First-principles data

compound; symmetry; method; degree of cancellation of the positive thermal expansivity contribution by negative-γ phonon modes at room temperature (r2SCAN meta-GGA) [%]; classical-limit thermal pressure coefficient (r2SCAN) [MPa/K]
MgNa6Cl8; No. 225; DFT-r2SCAN; 1; 2.45